Crystal	Space group	Case	Theory	Remark	Result	measured
TaNbC2	P-6m2	-	DFT (r2SCAN)	-	mean density of states in a window of roughly ±0.4 eV centred on EF 0.377 states/eV per atom	-
WNbTe4	P-6m2	neutral niobium self-interstitial (Nb(i)), calculated in a cell of 24 atoms	rev-vdW-DF2	-	mean density of states in a window of roughly ±0.4 eV centred on EF 0.467 states/eV per atom	-
Co7Ti4Ge6	Im-3m	ruthenium atom occupying a cobalt lattice site (Ru(Co)) (6-fold site), dopant: Ru, 14.3%	PW91	doubtful: the average over energy may be far from the value at the Fermi level itself, and can even change the other way	mean density of states in a window of roughly ±0.4 eV centred on EF 0.487 states/eV per atom	-
MoWN2	Pmc21	-	LDA (VWN)	-	mean density of states in a window of roughly ±0.4 eV centred on EF 0.409 states/eV per atom	-
L10 PdCo	-	-	DFT (LDA)	-	mean density of states in a window of roughly ±0.4 eV centred on EF 1.259 states/eV per atom; degree of spin polarisation around EF -66.68 %; maximum spin magnetic moment on a single atom 1.785 μ_B; ħω_p (directional average) 6.891 eV; free-carrier plasma energy in the ab plane 6.931 eV; c-axis Drude plasma frequency 6.811 eV	PdCo (phase not stated): ordered moment = 2 μB (for Co, neutron diffraction)
vacancy-ordered double perovskite cesium hexachlorotungstate(IV)	-	sulfur atom occupying a chlorine lattice site (S(Cl)), 1 in every 24 substituted	DFT (PBE)	doubtful	mean density of states in a window of roughly ±0.4 eV centred on EF 0.700 states/eV per atom	-
SnCaLi	P-6m2	zinc atom occupying a lithium lattice site (Zn(Li)) (3-fold site), 1 in every 12 substituted	DFT (r2SCAN)	doubtful	mean density of states in a window of roughly ±0.4 eV centred on EF 0.302 states/eV per atom	-
Ti4HfS5Se5	P3m1	arsenic atom occupying a sulfur lattice site (As(S)) (site 3 of 5), dopant: As, 20%	PBE+D3(BJ)	-	mean density of states in a window of roughly ±0.4 eV centred on EF 0.327 states/eV per atom	-